First-principles data

With MACE-MPA-0 (machine-learned potential), we obtain for O$_{5}$OsPRu (C2/c) a formation enthalpy of -1.20 eV per atom.